Computed values

formula & space group & method & V/N [Å³ per atom] \\
\hline
HfWCN & P4/mmm & DFT-PBE & 11.2 \\